With r²SCAN, we obtain for a neutral Sb-on-In antisite defect (SbIn) (3-fold site) in AlInNSb (space group P3m1, trigonal) (simulation box of 32 atoms) a mean outward relaxation of the nearest neighbours around the defect of 0.077 Å and a greatest distance moved by any host atom of 0.080 Å.
With GGA-PBEsol, we obtain for a neutral Co-on-Hf antisite defect (CoHf) (next to 12 Co, 3 Cu and 1 Hf) in intermetallic Hf3Co8Cu (space group R3m, rhombohedral) (simulation box of 36 atoms) a mean outward relaxation of the nearest neighbours around the defect of -0.056 Å and a greatest distance moved by any host atom of 0.174 Å.
Calculations on a neutral W-on-Rh antisite defect (WRh) in intermetallic WRhCo2 (space group Amm2, orthorhombic) (simulation box of 32 atoms) with GGA-PBEsol yield a mean outward relaxation of the nearest neighbours around the defect of 0.012 Å and a greatest distance moved by any host atom of 0.029 Å.
With r²SCAN, we obtain for a neutral Al vacancy (VAl) in Al2CaS2Se2 (space group Cccm, orthorhombic) (simulation box of 56 atoms) a mean outward relaxation of the nearest neighbours around the defect of -0.196 Å and a greatest distance moved by any host atom of 0.630 Å.
Calculations on a neutral Mg vacancy (VMg) (11-fold site) in intermetallic Mg4Au2Sn (space group R-3m, rhombohedral) (simulation box of 28 atoms) with r²SCAN yield a mean outward relaxation of the nearest neighbours around the defect of -0.142 Å and a greatest distance moved by any host atom of 1.147 Å.
With GGA-PBEsol, we obtain for a neutral S vacancy (VS) (next to 1 Hg and 3 Zn) in ZnHg2STe2 (space group Cm, monoclinic) (simulation box of 36 atoms) a mean outward relaxation of the nearest neighbours around the defect of 0.140 Å and a greatest distance moved by any host atom of 1.655 Å.
With r²SCAN, we obtain for a neutral Ag vacancy (VAg) in intermetallic Ca2YAg (space group P4mm, tetragonal) (simulation box of 32 atoms) a mean outward relaxation of the nearest neighbours around the defect of -0.003 Å and a greatest distance moved by any host atom of 0.020 Å.
With r²SCAN, we obtain for a neutral Mn-on-Cr antisite in Mn2Cr3AlSe8 (space group R-3m) (28-atom cell) a mean outward relaxation of the nearest neighbours around the defect of 0.042 Å and a greatest distance moved by any host atom of 0.069 Å.
With r²SCAN, we obtain for a neutral Sc vacancy (VSc) (next to 2 C and 1 N) in Sc4CN (space group C2/m, monoclinic) (simulation box of 36 atoms) a mean outward relaxation of the nearest neighbours around the defect of 0.184 Å and a greatest distance moved by any host atom of 0.210 Å.
Calculations on a neutral W vacancy in Ta4Nb3W (space group P4/mmm) (32-atom cell) with r²SCAN yield a mean outward relaxation of the nearest neighbours around the defect of -0.019 Å and a greatest distance moved by any host atom of 0.039 Å.
With GGA-PBEsol, we obtain for a neutral O vacancy (site 5 of 7) in MgCd2Zn4O7 (space group Cm) (42-atom cell) a mean outward relaxation of the nearest neighbours around the defect of -0.046 Å and a greatest distance moved by any host atom of 0.318 Å.
With r²SCAN, we obtain for a neutral Nb vacancy in NbVGe2Sb2 (space group P4mm) (24-atom cell) a mean outward relaxation of the nearest neighbours around the defect of -0.032 Å and a greatest distance moved by any host atom of 0.077 Å.
With r2SCAN+D3(BJ), we obtain for a neutral S vacancy (VS) (site 4 of 4) in tantalum molybdenum sulfide (TaMoS4) (space group R3m, rhombohedral) (simulation box of 24 atoms) a mean outward relaxation of the nearest neighbours around the defect of -0.017 Å and a greatest distance moved by any host atom of 0.077 Å.
With r²SCAN, we obtain for a neutral Ti-on-Ni antisite in HfTiNi4 (space group F-43m) (24-atom cell) a mean outward relaxation of the nearest neighbours around the defect of -0.015 Å and a greatest distance moved by any host atom of 0.149 Å.
With r2SCAN+D3(BJ), we obtain for a neutral Te vacancy (VTe) (site 5 of 7) in Zr3HfSeTe7 (space group Pm, monoclinic) (simulation box of 24 atoms) a mean outward relaxation of the nearest neighbours around the defect of 0.050 Å and a greatest distance moved by any host atom of 0.054 Å.
Calculations on a neutral Hg vacancy (site 3 of 3) in Hg3Zn5S8 (space group Pm) (32-atom cell) with r²SCAN yield a mean outward relaxation of the nearest neighbours around the defect of -0.113 Å and a greatest distance moved by any host atom of 0.236 Å.
Calculations on a neutral Pb vacancy (VPb) (site 3 of 3) in Pb5Se3Te2 (space group Immm, orthorhombic) (simulation box of 30 atoms) with r²SCAN yield a mean outward relaxation of the nearest neighbours around the defect of 0.018 Å and a greatest distance moved by any host atom of 0.164 Å.
Calculations on a neutral Si-on-Co antisite defect (SiCo) in cobalt aluminum silicide (CoAlSi) (space group P2_1/m, monoclinic) (simulation box of 36 atoms) with r²SCAN yield a mean outward relaxation of the nearest neighbours around the defect of 0.080 Å and a greatest distance moved by any host atom of 0.251 Å.
With r²SCAN, we obtain for a neutral As-on-B antisite defect (AsB) (site 2 of 2) in Ga4B2As5Sb (space group P3m1, trigonal) (simulation box of 36 atoms) a mean outward relaxation of the nearest neighbours around the defect of 0.312 Å and a greatest distance moved by any host atom of 0.386 Å.
Calculations on a neutral Ru vacancy (VRu) in intermetallic Sr3Ru4Sn4 (space group I-42m, tetragonal) (simulation box of 33 atoms) with r²SCAN yield a mean outward relaxation of the nearest neighbours around the defect of 0.042 Å and a greatest distance moved by any host atom of 0.184 Å.
Calculations on a neutral Ga vacancy (site 6 of 7) in Ga7PAs6 (space group Cm) (42-atom cell) with r²SCAN yield a mean outward relaxation of the nearest neighbours around the defect of -0.216 Å and a greatest distance moved by any host atom of 0.250 Å.
Calculations on a neutral Si vacancy (VSi) (site 1 of 8) in Si8Ge3Sn5 (space group P1, triclinic) (simulation box of 32 atoms) with r²SCAN yield a mean outward relaxation of the nearest neighbours around the defect of -0.440 Å and a greatest distance moved by any host atom of 1.868 Å.
Calculations on a neutral La vacancy in SrMgLaIn (space group F-43m) (32-atom cell) with GGA-PBEsol yield a mean outward relaxation of the nearest neighbours around the defect of -0.170 Å and a greatest distance moved by any host atom of 1.156 Å.
Calculations on a neutral V vacancy in TiVO4 (space group Pmc21) (24-atom cell) with r²SCAN yield a mean outward relaxation of the nearest neighbours around the defect of 0.347 Å and a greatest distance moved by any host atom of 0.791 Å.
Calculations on a neutral Ge vacancy (VGe) (next to 1 Ni, 3 Pt and 6 Ti) in titanium platinum nickel germanide (Ti4Pt3NiGe4) (space group Amm2, orthorhombic) (simulation box of 24 atoms) with r²SCAN yield a mean outward relaxation of the nearest neighbours around the defect of 0.015 Å and a greatest distance moved by any host atom of 0.120 Å.
Calculations on a neutral Al vacancy (VAl) in titanium aluminum oxide (Ti6Al2O) (space group Fm-3m, cubic) (simulation box of 36 atoms) with r²SCAN yield a mean outward relaxation of the nearest neighbours around the defect of 0.039 Å and a greatest distance moved by any host atom of 0.055 Å.
With r²SCAN, we obtain for a neutral Ag vacancy (VAg) (next to 8 Ag, 2 Mg and 4 Y) in intermetallic MgY2Ag5 (space group I4/mmm, tetragonal) (simulation box of 32 atoms) a mean outward relaxation of the nearest neighbours around the defect of -0.062 Å and a greatest distance moved by any host atom of 0.323 Å.
With GGA-PBEsol, we obtain for a neutral Ga vacancy (VGa) (5-fold site) in intermetallic SrGa6 (space group P4/mmm, tetragonal) (simulation box of 28 atoms) a mean outward relaxation of the nearest neighbours around the defect of -0.244 Å and a greatest distance moved by any host atom of 0.249 Å.
Calculations on a neutral Cu-on-Al antisite defect (CuAl) in intermetallic PtNi2CuAl4 (space group Pmmm, orthorhombic) (simulation box of 32 atoms) with r²SCAN yield a mean outward relaxation of the nearest neighbours around the defect of -0.001 Å and a greatest distance moved by any host atom of 0.085 Å.
With r²SCAN, we obtain for a neutral Sr vacancy (VSr) (site 1 of 2) in strontium nickel germanide (Sr2NiGe) (space group R3m, rhombohedral) (simulation box of 28 atoms) a mean outward relaxation of the nearest neighbours around the defect of 0.002 Å and a greatest distance moved by any host atom of 0.063 Å.
Calculations on a neutral Mo vacancy (VMo) (8-fold site) in intermetallic Ta2Mo3 (space group I4/mmm, tetragonal) (simulation box of 25 atoms) with r²SCAN yield a mean outward relaxation of the nearest neighbours around the defect of -0.053 Å and a greatest distance moved by any host atom of 0.054 Å.
Calculations on a neutral Nb-on-Rh antisite defect (NbRh) in intermetallic NbRhCoGa (space group I-4m2, tetragonal) (simulation box of 32 atoms) with r²SCAN yield a mean outward relaxation of the nearest neighbours around the defect of 0.042 Å and a greatest distance moved by any host atom of 0.072 Å.